mBJ gives ordered Ge$_{0.5}$Si$_{0.5}$O$_2$ in Cmmm, #65 (+2% biaxial strain in the (001) plane) an electron effective mass of 0.39 electron masses.

PET-OMat-S (machine-learned potential) gives AgScTe$_2$ in I$\bar{4}$2d, #122 (at 1 GPa) a volume of 34 Å³ per atom.

DFT (PBE) predicts that VSiC$_2$ in P3m1, #156 (spins alternating (10-11) planes) has a density of states within about 0.4 eV of the Fermi level of 0.557 states/eV per atom, a largest spin moment on one atom of 0.000 μB and an energy relative to the ferromagnetic start of 7.96 meV per V atom.

PW91 predicts that CoAl in P$\bar{3}$m1, #164 (on the lattice of CoFe) has a magnetic moment of 0.0 μB per atom.

DFT (PBEsol) predicts that Mg2Zn3O5 in Imm2 (+1% biaxial strain in the (010) plane, other dimensions held) has a mean distance to the nearest neighbour of 1.983 Å, a shortest distance from Zn to its first shell of neighbours of 1.981 Å and a longest distance from Zn to its first shell of neighbours of 1.998 Å.

DFT (PBEsol) predicts that RuMoCN in P$\bar{6}$m2, #187 (at 4 GPa) has a lattice constant a of 2.854 Å, a lattice constant c of 11.06 Å, a density of 9.489 g/cm³, a mean distance to the nearest neighbour of 2.125 Å, a shortest distance from N to its first shell of neighbours of 2.111 Å and a longest distance from N to its first shell of neighbours of 2.202 Å.

DFT-LDA gives CoFe in Cmmm, #65 (+2.25% uniaxial strain along [001]) a density of states within about 0.2 eV of the Fermi level of 0.966 states/eV per atom, a mean Fermi velocity of 3.376 10⁵ m/s, a spin polarisation near the Fermi level of -63.94 %, a largest spin moment on one atom of 2.547 μB, an energy relative to the unstrained cell of 4.677 meV/atom and a uniaxial stress, positive in tension of 6.308 GPa. Measurements on unstrained CoFe (Pm-3m) find an ordered moment of 2.8 μB (for Fe, ordered alloy, approximate, neutron diffraction and magnetization).

HSE06@PBE predicts that ordered Mg$_{0.75}$Zn$_{0.25}$O in P4/mmm, #123 has a calculated band gap of 4.5 eV.

rev-vdW-DF2 gives Sb in P6$_3$/mmc, #194 a density of states within about 0.2 eV of the Fermi level of 0.723 states/eV per atom and a mean Fermi velocity of 10.38 10⁵ m/s.

r2SCAN meta-GGA predicts that InGa$_2$AlO$_6$ in R3, #146 has a lattice constant a of 5.070 Å, a lattice constant c of 13.64 Å, a density of 6.186 g/cm³, a mean distance to the nearest neighbour of 1.935 Å, a shortest distance from Al to its first shell of neighbours of 1.911 Å and a longest distance from Al to its first shell of neighbours of 1.945 Å.

Stillinger-Weber (force field) gives hexagonal CdTe (-1% biaxial strain in the (0001) plane) a lowest optical phonon at the zone centre (negative if imaginary) of 53.45 cm⁻¹.

r2SCAN meta-GGA gives CsAsF$_6$ in R$\bar{3}$, #148 an electron effective mass of 0.87 electron masses.